{"compound": "Mg3CdTe4", "space_group": "P-43m", "system": "chlorine substitutional on tellurium, chemically ordered alloy", "method": "r2SCAN+rVV10", "remark": "this charge state isn't settled", "d_min(Cl–Mg), q = 0 [Å]": 2.55, "displacement of Cl from the lattice site in charge state 0 [Å]": 0.79, "d_min(Cl–Mg), q = -1 [Å]": 2.43, "displacement of Cl from the lattice site in charge state -1 [Å]": 1.15}